{"compound": "CeIr2", "space_group": "Fd-3m", "system": "(110) surface", "method": "DFT (PBEsol)", "surface energy γ [J m-2]": 2.14}
{"compound": "rhombohedral Sc5SbTe4 (01-12)", "space_group": "No. 166", "method": "r2SCAN meta-GGA", "surface energy γ [J m-2]": 0.66}
{"compound": "monoclinic Cu2ZnSiTeS3", "space_group": "No. 8", "method": "HSE06 hybrid DFT", "calculated energy gap [eV]": 1.86}
{"compound": "tetragonal RaAg2S2", "space_group": "No. 141", "method": "r2SCAN meta-GGA", "net spin moment [μ_B/atom]": 0.00}
{"compound": "orthorhombic Pd6Ag5Sn", "space_group": "No. 47", "method": "r2SCAN meta-GGA", "mass density [g/cm^3]": 11.04, "formation energy ΔE_cp relative to the most competing phases [meV/atom]": 8, "cohesive energy of the solid [eV/atom]": 3.72, "density of states at the Fermi level [per eV per atom]": 0.33}
{"compound": "monoclinic SrLaAgS3", "space_group": "No. 12", "method": "r2SCAN meta-GGA", "shear modulus [GPa]": 26, "elastic modulus (E) [GPa]": 68}
{"compound": "cubic ordered Zr0.125Ti0.875N", "space_group": "No. 225", "system": "dilute O solute", "method": "r2SCAN meta-GGA", "E_sol(O_N) [eV]": -4.68, "solution energy of O on the N site at saturation [eV]": 0.44, "volume change per O atom substituting for N [Å3]": 1.2}
{"compound": "CoMoSeO6", "space_group": "P21", "method": "r²SCAN+U+rVV10", "formation enthalpy [eV/atom]": -1.41}
{"compound": "monoclinic Sn7VO16", "space_group": "No. 5", "method": "r²SCANh", "remark": "the magnetic order is undecided", "largest atomic magnetic moment [μB]": 0.80, "μ_0M_s [T]": 0.04, "energetic preference for ferromagnetism over the lowest-lying alternative ordering [meV per magnetic atom]": -1}
{"compound": "Nd5Ir2", "space_group": "C2/c", "method": "r2SCAN meta-GGA", "mean atomic volume [Å^3/atom]": 28.9}
{"compound": "monoclinic Rb2Mo(O2)4", "space_group": "No. 14", "method": "r²SCAN+rVV10", "incompressibility [GPa]": 28}
{"compound": "cubic BaSrZrSnO6", "space_group": "No. 216", "method": "PBE0", "calculated smallest direct gap [eV]": 6.84, "calculated energy gap including spin-orbit interaction [eV]": 6.83, "mass density [g/cm^3]": 6.28, "formation energy ΔE_cp relative to the most competing phases [meV/atom]": 20}
{"compound": "monoclinic CsBiO2 (130)", "space_group": "No. 15", "method": "r2SCAN meta-GGA", "surface energy γ [J m-2]": 0.22}
{"compound": "orthorhombic KGe2N3", "space_group": "No. 36", "method": "HSE06+D3", "calculated smallest direct gap [eV]": 3.59, "calculated energy gap including spin-orbit interaction [eV]": 3.59, "mass density [g/cm^3]": 4.93, "formation energy ΔE_cp relative to the most competing phases [meV/atom]": -113}
{"compound": "Nd3MoO7", "space_group": "P212121", "method": "HSE06 hybrid DFT", "formation enthalpy [eV/atom]": -3.06}
{"compound": "triclinic ordered GeTe0.875S0.125", "space_group": "No. 2", "method": "r²SCAN+D4", "formation enthalpy [eV/atom]": -0.04}
{"compound": "triclinic Ca12Fe8Zr7Si5O48", "space_group": "No. 2", "method": "r²SCAN+U", "formation enthalpy [eV/atom]": -3.09}
{"compound": "tetragonal Cu4Ag (121)", "space_group": "No. 87", "method": "RPBE", "remark": "relaxed again to a volume 8% larger than its try's", "DFT-RPBE adsorption energy E_ads of H [eV]": -0.09, "OH adsorption energy using the revised PBE functional of Hammer, Hansen and Nørskov [eV]": 0.22, "energy of adsorption of H minus that of OH using the Hammer–Hansen–Nørskov revised PBE (RPBE) functional [eV]": -0.31}
{"compound": "hexagonal ScHf5", "space_group": "No. 189", "method": "BEEF-vdW", "calculated energy gap [eV]": 0.00}
{"compound": "TiIn7Ga8Sb16", "space_group": "I-42m", "method": "HSE06 hybrid DFT", "calculated energy gap [eV]": 0.77}
{"compound": "triclinic Bi3VO7", "space_group": "No. 2", "system": "C_i", "method": "the study of a defect in HSE06 (with r²SCAN's lattice and size correction)", "deepest defect level from the nearest band edge (HSE06) [eV]": 1.33}
{"compound": "triclinic ordered Na0.5Li0.5AsS2 (021)", "space_group": "No. 1", "method": "r2SCAN meta-GGA", "surface energy γ [J m-2]": 0.19}
{"compound": "orthorhombic TiGe", "space_group": "No. 62", "method": "r2SCAN meta-GGA", "calculated energy gap [eV]": 0.00}
{"compound": "PdAu6", "space_group": "R-3m", "system": "(10-14) surface", "method": "DFT (PBEsol)", "surface energy γ [J m-2]": 1.24}